monoclinic HfO2 [P21/c], N-In pair (N(O)–In(Hf)), charge +1, spin 1/2, on the O site with 3 Hf at a mean 2.08 Å, about C1 symmetry, nucleus: Hf with 7 O at 2.05 to 2.27 Å, 3.08 Å from the atom with the most spin | DD-PBE0 on HSE06 geometries (remark: the isotropic part lacks core polarization) | isotropic hyperfine coupling constant of ¹⁷⁷Hf 16.8 MHz | axial part (A∥ − A_iso)/2 of the ¹⁷⁷Hf hyperfine tensor 1.54 MHz
HfZrO4 [Pc], La on Hf's site next to Ta on Hf's site, polar orthorhombic phase, Hf and Zr in alternate (001) planes, charge +1, spin 1/2, about C1 symmetry, nucleus: Hf with 7 O at 2.03 to 2.26 Å, 2.1 Å from the atom with the most spin | HSE06 hybrid DFT (remark: a lower, rearranged state exists; the isotropic part lacks core polarization) | isotropic hyperfine coupling constant of ¹⁷⁷Hf -25.6 MHz | axial part (A∥ − A_iso)/2 of the ¹⁷⁷Hf hyperfine tensor -0.90 MHz
HfSiO4 [I41/amd], B on Si's site next to a vacancy of O, charge +2, spin 1/2, about Cs symmetry, nucleus: Hf with 8 O at 2.10 to 2.31 Å, 4.07 Å from the atom with the most spin | r2SCAN on HSE06 geometries (remark: the isotropic part lacks core polarization) | isotropic hyperfine coupling constant of ¹⁷⁷Hf -7.87 MHz | axial part (A∥ − A_iso)/2 of the ¹⁷⁷Hf hyperfine tensor 1.15 MHz